First-principles data

- Cs₃LaCl₆ (#167): HSE06 hybrid DFT magnetic moment 0.00 μB per atom